DFT results

When rhombohedral Ba8Rh3O (space group R-3m) is calculated with r²SCAN+rVV10, the elastic stiffness C11 is 36.8 GPa, the elastic stiffness C12 is 14.4 GPa, the elastic stiffness C13 is 7.0 GPa, the elastic stiffness C33 is 16.7 GPa, the elastic stiffness C44 is 2.3 GPa and the elastic stiffness C14 is 1.6 GPa. We ran DFT-r2SCAN on trigonal Cs3AmSb2O6 (space group P-3m1) and found that its main component Vzz of the EFG tensor at Sb is -28.5 ×10²¹ V/m², its asymmetry parameter η of the Sb EFG tensor is 0.00, its absolute value of eQV_zz/h at the antimony nucleus is 374 MHz, its highest Sb NQR frequency is 112 MHz, its main component Vzz of the EFG tensor at O is 8.33 ×10²¹ V/m² and its asymmetry parameter η of the O EFG tensor is 0.02. We ran r²SCAN+rVV10 on monoclinic RhBi3Te (space group P21/m) and found that its Te 5s PDOS per atom integrated over occupied states is 1.9, its barycentre of the filled part of the Te 5s band referenced to the Fermi energy is -11.06 eV, its Te 5p PDOS per atom integrated over occupied states is 4.3 and its barycentre of the filled part of the Te 5p band referenced to the Fermi energy is -2.58 eV. When orthorhombic Y2Pt2Cu (space group Immm) is calculated with DFT-r2SCAN, the main component Vzz of the EFG tensor at Y is -4.89 ×10²¹ V/m², the asymmetry parameter η of the Y EFG tensor is 0.52, the main component Vzz of the EFG tensor at Cu is 7.55 ×10²¹ V/m², the asymmetry parameter η of the Cu EFG tensor is 0.47, the absolute value of eQV_zz/h at the copper nucleus is 40.2 MHz and the highest Cu NQR frequency is 20.8 MHz.